## amorphous In-Ga oxide (In:Ga = 3:1), Ga atom (with a share of the trapped electrons; neighbours O at 1.88, 1.92 and 1.96 Å; nearest metal In at 2.78 Å; 1.61 Å from the defect) at an O vacancy (charge 0; the missing O was bonded to 2 In and 1 Ga; nearest metals Ga at 1.6 Å, In at 2.0 Å, In at 2.6 Å, In at 2.9 Å and In at 3.7 Å)
r2SCAN results
remark: a learned potential made the glass
increase in s-electron count within the atomic sphere relative to the same atom without the defect: 0.11

## amorphous indium gallium zinc oxide with an atomic ratio of In:Ga:Zn = 2:1:1, O atom (of a hydroxyl; neighbours In at 2.20 Å (which has 5 O), In at 2.27 Å (6 O), In at 2.42 Å (6 O); H at 0.970 Å; 0.97 Å from the defect) at interstitial H (charge +1; as a hydroxyl; nearest metals In at 2.6 Å, In at 2.7 Å, In at 2.7 Å, Zn at 2.8 Å and Ga at 3.2 Å)
r2SCAN with a full core hole results
remark: such values missed their lab check; a learned potential made the glass
O K-edge onset energy relative to that of the same atom in the defect-free cell: 2.18 eV
defect-induced shift of the same atom's O K-edge absorption centroid: 0.80 eV

## wurtzite AlN co-doped with Ga (12.5% of cation sites) and Lu (12.5% of cation sites), stress-free, one quasi-random Al36Ga6Lu6N48 cell, single domain
r2SCAN results
remark: not checked against measurements
e33: 1.55 C m⁻²
e31: -0.59 C m⁻²
e15: -0.31 C m⁻²
effective piezoelectric stress coefficient e31,f of a clamped film: -1.17 C m⁻²

## Zr-doped Ru(0001) with 0.25 ML Zr substituted in the surface layer
r2SCAN+rVV10 results
remark: the added element's arrangement is assumed
d-band center of surface-layer Ru relative to the Fermi level: -1.38 eV
d-band center of surface-layer Zr relative to the Fermi level: 1.25 eV